Calculated properties

formula  space group  system  theory  result
SrRuO₃  R3̄c  neutral Ru vacancy, periodic cell with 30 atoms  PBEsol+DMFT  largest screened d-shell local moment in the paramagnetic phase 2.095 μ_B; largest instantaneous d-shell moment m_inst 2.483 μ_B
Ag₇InSn₂  C2/m  -  PET-OMat-S (machine-learned potential)  B_0 70 GPa
(101) Sc₃Rh₂Pt surface  P4/mmm  9.1 Å thick film  PBEsol  surface energy σ 2.05 J/m²
Sc₄C₃  I4̄3d  Mn dopant on a Sc site, substituted fraction x = 1/16  HSEsol  computed width of the largest electronic gap close to E_F 0.529 eV; computed E_gap (HOMO-LUMO) 0.000 eV; net spin magnetisation per cell 4 μ_B; maximum site-projected spin moment 3.583 μ_B